Simulation summary

transition-state theory on r2SCAN+rVV10 gives a single Cu adatom on Al(111) with Sn in a quarter of its top layer (remark: not checked against measurements; the adatom is metastable, as it's lower once it enters or rearranges the surface; the added element's arrangement is assumed) a k_hop per path along the easiest direction (T = 25 °C) of 140 s⁻¹, a k_hop per path along the easiest direction (T = 100 °C) of 17000 s⁻¹, a k_hop per path along the easiest direction (T = 250 °C) of 4.2e+06 s⁻¹ and a k_hop per path along the easiest direction (T = 400 °C) of 9e+07 s⁻¹.

transition-state theory on RPBE with r2SCAN+rVV10's prefactor predicts that a single Co adatom on Mo(110) with Au in a quarter of its top layer (remark: not checked against measurements; functionals disagree on its spin; the added element's arrangement is assumed) has a k_hop per path along the easiest direction (T = 25 °C) of 0.00029 s⁻¹, a k_hop per path along the easiest direction (T = 100 °C) of 0.47 s⁻¹, a k_hop per path along the easiest direction (T = 250 °C) of 2200 s⁻¹ and a k_hop per path along the easiest direction (T = 400 °C) of 240000 s⁻¹.

transition-state theory on r2SCAN+rVV10 gives a single Nb adatom on Cu(110) (remark: this method missed its lab check on barriers; the adatom is metastable, as it's lower once it enters or rearranges the surface; functionals disagree on its spin; only a scale, as the barrier is under 3 kT) a k_hop per path along the easiest direction (T = 400 °C) of 1.1e+11 s⁻¹.

transition-state theory on r2SCAN+rVV10 with RPBE's prefactor gives a single Fe adatom on Fe(110) (remark: this method missed its lab check on barriers) a k_hop per path along the easiest direction (T = 25 °C) of 1.6e+07 s⁻¹, a k_hop per path along the easiest direction (T = 100 °C) of 1.6e+08 s⁻¹, a k_hop per path along the easiest direction (T = 250 °C) of 2.4e+09 s⁻¹ and a k_hop per path along the easiest direction (T = 400 °C) of 1e+10 s⁻¹.

transition-state theory on r2SCAN+rVV10 predicts that a single Na adatom on Si(100)-(2×1), with one OH and one H on each dimer, and every OH on the same side of the row (remark: this method missed its lab check on barriers; may depend on the cell and k-mesh) has a k_hop per path along the easiest direction (T = 25 °C) of 390000 s⁻¹, a k_hop per path along the easiest direction (T = 100 °C) of 9.7e+06 s⁻¹, a k_hop per path along the easiest direction (T = 250 °C) of 3.9e+08 s⁻¹ and a k_hop per path along the easiest direction (T = 400 °C) of 3e+09 s⁻¹.

transition-state theory on PBEsol with r2SCAN+rVV10's prefactor gives H single adatom on wurtzite-structure ZnO (10-10), no adsorbates (remark: the same calculation in r2SCAN+rVV10 missed its lab check on barriers) a k_hop per path along the easiest direction (T = 25 °C) of 0.00061 s⁻¹, a k_hop per path along the easiest direction (T = 100 °C) of 1.2 s⁻¹, a k_hop per path along the easiest direction (T = 250 °C) of 6400 s⁻¹ and a k_hop per path along the easiest direction (T = 400 °C) of 770000 s⁻¹.

transition-state theory on r2SCAN+rVV10 predicts that a single Ni adatom on 3%-biaxially-tensile-strained monolayer MoS2 (remark: this method missed its lab check on barriers) has a k_hop per path along the easiest direction (T = 25 °C) of 0.074 s⁻¹, a k_hop per path along the easiest direction (T = 100 °C) of 44 s⁻¹, a k_hop per path along the easiest direction (T = 250 °C) of 64000 s⁻¹ and a k_hop per path along the easiest direction (T = 400 °C) of 3.6e+06 s⁻¹.

transition-state theory on PBEsol with r2SCAN+rVV10's prefactor predicts that Hf_1 on Ta(100) (remark: the same calculation in r2SCAN+rVV10 missed its lab check on barriers) has a k_hop per path along the easiest direction (T = 25 °C) of 1600 s⁻¹, a k_hop per path along the easiest direction (T = 100 °C) of 100000 s⁻¹, a k_hop per path along the easiest direction (T = 250 °C) of 1.1e+07 s⁻¹ and a k_hop per path along the easiest direction (T = 400 °C) of 1.6e+08 s⁻¹.